With SevenNet-0 (machine-learned potential), we obtain for TiMoSn intermetallic (space group I4/mmm) (remark: without LO-TO splitting) an ω_max(Γ) of 214 cm⁻¹.
Calculations on Sc3GeN (space group P4/mbm) with PET-MAD-S 1.6 (machine-learned potential) yield a cell volume per atom of 16.4 A^3/atom.
With EAM (force field), we obtain for MgFe2 (space group P63/mmc) a frequency of the lowest Γ-point optical mode (negative values denote imaginary frequencies) of 109.1 cm⁻¹.
With r²SCAN, we obtain for hafnium incorporated on the titanium sublattice in Ti2ZnN MAX phase (substituted fraction x = 1/16) a lattice constant a of 3.019 Å, a c lattice constant of 13.34 Å, a ⟨dNN⟩ (dopant site, 3-fold coordination) of 2.189 Å and a lattice volume change on a per-atom basis of 1.260 %.
Calculations on Ag2Sn3GeTe6 (space group P-1) with HSE06 yield a density of states N(E) averaged over approximately EF ± 0.4 eV of 0.294 states/eV per atom.
Calculations on Pt substituting for Ni in a sheet of Sn2NiF6 (1 in 4) with N12 yield a theoretical energy gap between occupied and unoccupied states of 0.934 eV.
With PET-OMat-S (machine-learned potential), we obtain for BaZnIn intermetallic (space group C2/m) (remark: doubtful: it relaxed to a cell whose proportions differ from the given one's by over 8%) a heat of formation of -0.34 eV per atom.
Calculations on a (100)-oriented film of calcium copper phosphide CaCuP2 (slab thickness of about 10 Å, indexed in the ordered cell, Ca atoms nearest the surface replaced with Sr) with HSEsol yield an E_vac − EF of 3.69 eV.
With GGA-PBEsol, we obtain for a neutral iridium antisite on the cobalt site in Ir2CoGa4 intermetallic (space group R-3m) (28-site supercell, all Δμ = 0 relative to the elemental phases) a formation energy E_f of -0.02 eV.
Calculations on a (001) film of BaMg2Au (about 13 Å thick (on the ordered crystal's own axes), with Cd for the outermost Mg) with GGA-PBEsol yield an E_vac − EF of 3.45 eV.
With PET-MAD-S 1.6+D3(BJ) (machine-learned potential), we obtain for Ba6MoWO12 (space group R-3) a cell volume per atom of 18.2 A^3/atom.
With HSE06, we obtain for niobium incorporated on the tantalum sublattice (next to 13 Ta and 1 Te) in a sheet of tantalum telluride Ta5Te2 (substituted fraction x = 1/20) a substitution energy E_sub of -0.03 eV.
With HSE06, we obtain for a (11-20) slab of rubidium potassium cadmium phosphide Rb2K2CdP2 (space group R-3m) (d_slab = 8.7 Å) a theoretical VBM–CBM gap of 0.80 eV.
Calculations on a (001)-oriented film of hafnium germanide HfGe (around 10 angstroms thick, outermost germanium swapped out for nickel) with GGA-PBEsol yield a mean NN distance of 2.550 Å, a thickness between the outermost atoms of 7.445 Å and a dNN between a substituted site and the rest of the film of 2.418 Å.
With r²SCAN, we obtain for a (101) slab of Ti5AlPb2 intermetallic (space group I4/mcm) (d_slab = 6.9 Å) an E_vac − EF of 3.75 eV.
Calculations on Au5Sn4 intermetallic (space group I4/m) with optB88-vdW (remark: doubtful: it includes the strain energy of another functional's geometry) yield a heat of formation of 0.06 eV per atom.
Calculations on InGaAsSb (space group P3m1) with optB88-vdW (remark: doubtful: it includes the strain energy of another functional's geometry) yield a heat of formation of -0.18 eV per atom.
Calculations on PtTa2Se6 (space group C2/m) with r²SCAN+D3(BJ) yield a cell volume per atom of 22.1 A^3/atom.
With HSE06, we obtain for the Cu2GeS2Se(010) surface (space group Imm2) (d_slab = 5.6 Å) an electron affinity (EA) of 4.46 eV.
With optPBE-vdW, we obtain for a (10-10)-oriented film of LaScPd2Ga2 intermetallic (roughly 12 angstroms thick) an E_vac − EF of 4.50 eV.
With MACE-MPA-0 (machine-learned potential), we obtain for Ti3SiO8 (space group Immm) a heat of formation of -3.04 eV per atom.
Calculations on the silver gold aluminum antimonide Ag7AuAl2Sb (space group Cm) with LDA (remark: doubtful: it includes the strain energy of another functional's geometry) yield a heat of formation of -0.06 eV per atom.
Calculations on the barium calcium telluride Ba4CaTe5 (space group R-3m) with HSE06 yield a theoretical Eg^dir of 2.779 eV.
With GGA-PBEsol, we obtain for Co2Pd3Ni intermetallic (space group P1) a magnetic moment of 0.89 μB per atom.
With HSE06, we obtain for a (10-10) slab of YAgAl intermetallic (space group P-62m) (d_slab = 18.6 Å) (remark: doubtful: it includes the strain energy of another functional's geometry) a surface energy σ of 1.33 J/m^2.
Calculations on a (110) slab of TiV2Ir intermetallic (space group Ama2) (d_slab = 3.9 Å) with GGA-PBEsol yield an E_vac − EF of 3.87 eV.
Calculations on a (100) slab of cadmium mercury telluride Cd2HgTe3 (space group Pmn2_1) (d_slab = 9.2 Å) with sX-LDA yield a theoretical Eg^dir of 1.573 eV.
Calculations on the lanthanum indium germanide La2InGe (space group Amm2) with GGA-PBEsol yield a bulk modulus B0 of 58 GPa.
Calculations on the titanium niobium cobalt germanide Ti2NbCo4Ge4 (space group Immm) with r²SCAN yield a theoretical VBM–CBM gap of 0.00 eV.
Calculations on the titanium molybdenum germanide TiMoGe4 (space group F222) with HSE06 (remark: doubtful: it includes the strain energy of another functional's geometry) yield a heat of formation of -0.26 eV per atom.
With BEEF-vdW, we obtain for a (11-20) slab of IrCo2AgAl4 intermetallic (space group R-3m) (d_slab = 10.4 Å) an E_vac − EF of 4.99 eV.
Calculations on gold incorporated on the zinc sublattice (next to 4 Sc, 3 Zn and 4 Zr) in Sc2Zr3Zn2 intermetallic (space group R3m) (substituted fraction x = 1/8) with r²SCAN (remark: doubtful: the average over energy may be far from the value at the Fermi level itself, and can even change the other way) yield a density of states N(E) averaged over approximately EF ± 0.4 eV of 0.668 states/eV per atom.